{"compound": "tetragonal KBaSnNbO6", "space_group": "P4/nmm, no. 129", "method": "r²SCAN", "volume [Å³ per atom]": 13}
{"compound": "Sr14Ni7O27", "space_group": "Immm", "method": "r2SCAN+U", "magnetic moment [μB per atom]": 0.0}
{"compound": "SrY2Te4", "space_group": "R-3m", "method": "r2SCAN+rVV10", "density [g/cm³]": 5.22, "energy above competing phases [meV/atom]": 65, "cohesive energy [eV/atom]": 4.67}
{"compound": "rhombohedral thallium barium vanadium oxide (Tl4BaV2O8)", "space_group": "R-3m, no. 166", "method": "r²SCAN", "magnetic moment [μB per atom]": 0.0}
{"compound": "monoclinic Ag2Ga2Te3Se", "space_group": "C2, no. 5", "method": "r²SCAN", "electronic permittivity by r2SCAN": 9.43}
{"compound": "tetragonal Mg2SiTe4", "space_group": "I-4, no. 82", "method": "r2SCAN+rVV10", "shear modulus [GPa]": 15, "Young's modulus [GPa]": 40}
{"compound": "orthorhombic CeNiCu intermetallic", "space_group": "Pnma, no. 62", "system": "(1 0 1) surface", "method": "RPBE", "remark": "relaxed again to a volume 10% larger than its try's", "adsorption energy of N by RPBE [eV]": -1.42}
{"compound": "orthorhombic lanthanum rhodium oxide (La3Rh2O7)", "space_group": "Cmc2_1, no. 36", "system": "(0 0 1) surface", "method": "r²SCAN", "surface energy [J/m²]": 1.0}
{"compound": "rhombohedral cesium bismuth oxide (CsBiO2)", "space_group": "R-3, no. 148", "method": "r2SCAN+rVV10", "formation energy [eV per atom]": -1.4}
{"compound": "triclinic sodium lithium lead chloride (NaLi6Pb8Cl24)", "space_group": "P-1, no. 2", "system": "(0 1 -2) surface", "method": "r²SCAN", "remark": "perhaps lowered by a distortion", "surface energy [J/m²]": 0.2}
{"compound": "tetragonal Pd3Au3Zn2Al4 intermetallic", "space_group": "P4/mmm, no. 123", "system": "(1 0 0) surface, slab: large", "method": "the study of adsorption in BEEF-vdW (on RPBE's structures)", "spread of the adsorption energy of H over BEEF-vdW's ensemble [eV]": 0.11, "spread of the adsorption energy of CO over BEEF-vdW's ensemble [eV]": 0.17, "spread of the adsorption energy of H less that of CO over BEEF-vdW's ensemble [eV]": 0.08}
{"compound": "hexagonal La5Si3O13", "space_group": "P6_3/m, no. 176", "method": "r²SCAN", "bulk modulus [GPa]": 126}
{"compound": "K2Sn2O3", "space_group": "Pmna", "method": "HSE06", "theoretical band gap [eV]": 1.5}
{"compound": "cubic LiPdIn2 intermetallic", "space_group": "Fm-3m, no. 225", "system": "(1 1 0) surface", "method": "r2SCAN+rVV10", "surface energy [J/m²]": 0.9}
{"compound": "orthorhombic iron gold oxide (FeAuO3)", "space_group": "Pnma, no. 62", "method": "r2SCAN+U", "density [g/cm³]": 8.64, "energy above competing phases [meV/atom]": 36}
{"compound": "orthorhombic Li2BiSbS4", "space_group": "Pmn2_1, no. 31", "system": "(0 0 1) surface", "method": "r2SCAN+D4", "surface energy [J/m²]": 0.3}
{"compound": "rhombohedral indium aluminum oxide (InAlO3)", "space_group": "R3m, no. 160", "method": "r²SCAN", "volume [Å³ per atom]": 11}
{"compound": "orthorhombic Ce7Y2Pt2Pa2O24", "space_group": "Immm, no. 71", "method": "r²SCAN", "volume [Å³ per atom]": 13}
{"compound": "tetragonal barium zinc oxide (Ba4ZnO)", "space_group": "P4/nmm, no. 129", "method": "r²SCAN", "remark": "the magnetic order is undecided", "magnetic moment [μB per atom]": 0.0}
{"compound": "tetragonal sodium thallide", "space_group": "P4/mmm, no. 123", "method": "r²SCAN", "theoretical band gap [eV]": 0.0}
{"compound": "Sr2SnO4", "space_group": "Pbam", "system": "(001) surface", "method": "r²SCAN", "surface energy [J/m²]": 1.0}
{"compound": "Zr5Ge4", "space_group": "Pnma", "method": "r²SCAN", "volume [Å³ per atom]": 19}
{"compound": "KScO2", "space_group": "P63/mmc", "method": "HSE06", "magnetic moment [μB per atom]": 0.0}
{"compound": "orthorhombic rubidium tetraselenotungstate", "space_group": "Pnma, no. 62", "system": "hydrogen interstitial", "method": "the study of a defect (r2SCAN, against HSE06's band edges)", "defect's formation energy in mid-gap, under the growth that favours it [eV]": 1.67, "formation energy of interstitial H⁺ at the valence-band top [eV]": 0.64}